Computed values

V₃GeC₂ (P6₃/mmc), temperature: 1600
functional: PET-OMat, by classical dynamics
mean linear thermal expansion from 300 K to 1600 K in dynamics under a universal potential: 11.5 10⁻⁶/K